formula & space group & theory & result \\
\hline
monoclinic Ga4 Ir2 La3 & No. 12 & r2SCAN & 5d-projected local density of states at the Fermi level per eV per lanthanum atom 0.90; 4f-projected local density of states at the Fermi level per eV per lanthanum atom 0.088; 5d-projected local density of states at the Fermi level per eV per iridium atom 0.43; 4s-projected local density of states at the Fermi level per eV per gallium atom 0.057; 4p-projected local density of states at the Fermi level per eV per gallium atom 0.41 \\
La2PtIn & Cmcm & r2SCAN & bare intraband plasma frequency ħω_p 3.21 eV; lowest principal unscreened plasma frequency 2.54 eV; first (lowest) plasmon energy 11.58 eV; plasmonic quality factor −ε_1/ε_2 at 633 nm 0.29; solar absorptance at zero transmittance 43 %; luminous transmittance T_lum for a 10 nm thin film 34 % \\
triclinic F8 Hg2 In1 Tl1 & No. 2 & r2SCAN & principal component of the electric field gradient at the thallium site 6.39 ×10²¹ V/m²; asymmetry parameter of the electric field gradient at Tl 0.77; principal component of the electric field gradient at the indium site 11.6 ×10²¹ V/m²; asymmetry parameter of the electric field gradient at In 0.46; absolute value of the nuclear quadrupole coupling constant of indium 217 MHz; frequency of the uppermost In NQR line 35.5 MHz \\
cubic Fe12 Mn17 & No. 217 & r2SCAN & ΔE_f 0.11 eV atom⁻¹ \\